Calculated properties

1. Pd5B2 (space group No. 15), r2SCAN-relaxed structure, b < c < a: LAK resistivity-mean free path product ρλ in the constant-λ approximation (from the orientationally averaged conductivity) 15.0 ×10⁻¹⁶ Ω m²